r2SCAN+rVV10 gives RbLiCdS2 [I-4m2] an elastic stiffness constant C11 of 68.4 GPa, an elastic stiffness constant C12 of 12.1 GPa, an elastic stiffness constant C13 of 15.9 GPa, an elastic stiffness constant C33 of 47.6 GPa, an elastic stiffness constant C44 of 11.0 GPa and an elastic stiffness constant C66 of 19.2 GPa.
r2SCAN+rVV10 predicts that C16H28N2O4 [P-1] has an elastic stiffness constant C24 of -3.1 GPa, an elastic stiffness constant C25 of -1.0 GPa, an elastic stiffness constant C26 of -0.6 GPa, an elastic stiffness constant C34 of 1.5 GPa, an elastic stiffness constant C35 of 0.7 GPa and an elastic stiffness constant C36 of 2.3 GPa.